Computed values

Sr2CaWO6 (space group Pmmn, orthorhombic); PW91 (remark: doubtful: it includes the strain energy of another functional's geometry); energy relative to the P21/c phase: 65.53 meV per atom
cubic titanium(IV) oxide (space group Fm-3m, cubic); PBE; energy relative to the P21/c phase: 240.8 meV per atom
NaSb (space group P63/mmc, hexagonal), input structure: wurtzite (B4); LDA (remark: doubtful: it includes the strain energy of another functional's geometry); energy relative to the P21/c phase: 683.7 meV per atom
anatase hafnium(IV) oxide; r2SCAN (remark: doubtful: it includes the strain energy of another functional's geometry); energy relative to the P21/c phase: 32.64 meV per atom
VNbO4 (space group Cmmm, orthorhombic); PET-OMat-S (machine-learned potential); energy relative to the P21/c phase: 14.71 meV per atom
TiVO4 (space group I-4m2, tetragonal); PET-OMat-S (machine-learned potential); energy relative to the P21/c phase: 7.59 meV per atom
dicalcium germanate (Ca2GeO4) (space group P-3m1, trigonal); PBE (remark: doubtful: it includes the strain energy of another functional's geometry); energy relative to the P21/c phase: 146.1 meV per atom
tetragonal beta-bismuth sesquioxide; PBE (remark: doubtful: it includes the strain energy of another functional's geometry); energy relative to the P21/c phase: 16.46 meV per atom